Computed values

[r2SCAN+rVV10] Na2Sn3ON2 (space group Cm): formation energy = -0.4 eV/atom
[DFT (r2SCAN)] Pt13Fe3 (space group Amm2, orthorhombic): formation energy = -0.1 eV/atom
[DFT (r2SCAN)] ZrHf2Ge3 (space group Pnma, orthorhombic): formation energy = -0.8 eV/atom
[r2SCAN+rVV10] Al3YTe6 (space group P-31c, trigonal): formation energy = -0.8 eV/atom
[DFT (r2SCAN)] Ta3CuS6 (space group Cmc21, orthorhombic): formation energy = -1.1 eV/atom
[DFT (r2SCAN)] Ag2PdTe (space group Cmcm, orthorhombic): formation energy = -0.1 eV/atom
[r2SCAN+rVV10] LiNaSiB3 (space group P-3m1, trigonal): formation energy = -0.1 eV/atom
[DFT (r2SCAN)] ScCu3Al2 (space group Cmmm): formation energy = -0.4 eV/atom
[r2SCAN+rVV10] LiGeSi2As3 (space group C2/m): formation energy = -0.2 eV/atom
[DFT (PBEsol)] AlPt2Ca (space group P63/mmc, hexagonal): formation energy = -0.9 eV/atom
[r2SCAN+rVV10] TcTe7S4O27F (space group P1, triclinic): formation energy = -1.3 eV/atom
[r2SCAN+rVV10] WNa5SbSe8 (space group Fdd2, orthorhombic): formation energy = -0.8 eV/atom
[DFT (r2SCAN)] Fe9Ni8Te4 (space group P4/m): formation energy = 0.0 eV/atom
[DFT (r2SCAN)] LiScTi2O6 (space group R3): formation energy = -3.3 eV/atom
[DFT (r2SCAN)] Ir2Al2La3SrO12 (space group P1, triclinic): formation energy = -2.8 eV/atom
[DFT (r2SCAN)] Sc37Si30S7 (space group Cmmm, orthorhombic): formation energy = -1.1 eV/atom
[DFT (r2SCAN)] HfRb2F6 (space group C2/m, monoclinic): formation energy = -3.7 eV/atom
[r2SCAN+rVV10] CdLuAsSe (space group Pnma, orthorhombic): formation energy = -1.2 eV/atom
[hybrid DFT (HSE06)] AlBaGeN3 (space group Cc, monoclinic): formation energy = -0.8 eV/atom
[DFT (r2SCAN)] Ca3N2 (space group P-1): formation energy = -0.9 eV/atom [expt.: Ca3N2 (Ia-3): formation enthalpy -0.8934 eV/atom (single crystal, 298 K)]
[r2SCAN+rVV10] orthorhombic perovskite ZrBaS3: formation energy = -2.2 eV/atom
[DFT (r2SCAN)] Zr7C6Bi2 (space group P-3m1, trigonal): formation energy = -0.9 eV/atom
[r2SCAN+U] ScFeCa2O6 (space group P21/c, monoclinic): formation energy = -2.8 eV/atom
[r2SCAN+rVV10] Cs2Ge2SiO7 (space group P1, triclinic): formation energy = -2.2 eV/atom